{"compound": "orthorhombic ordered AgCl0.5Br0.5 (010) surface", "space_group": "Fmm2, no. 42", "system": "11.8 Å film", "method": "HSEsol", "calculated smallest direct gap [eV]": 3.029}